Calculated properties

formula; system; functional; remark; net s spin on the atom (in its PAW sphere) [electrons]; net p spin on the atom (in its PAW sphere) [electrons]
amorphous In-Zn oxide (In:Zn = 1:5); "O atom (neighbours Zn at 1.91 Å (which has 4 O), Zn at 1.92 Å (4 O), Zn at 1.92 Å (4 O); 2.51 Å from the defect) with the most spin in its sphere at interstitial H (charge 0; as H on metal; nearest metals Zn at 1.7 Å, Zn at 1.8 Å, Zn at 2.1 Å, Zn at 3.0 Å and Zn at 3.1 Å)"; HSE06 on r2SCAN geometries; "a learned potential made the glass; the structure isn't a minimum in HSE06; this form is never the stable one in HSE06"; 0.004; 0.176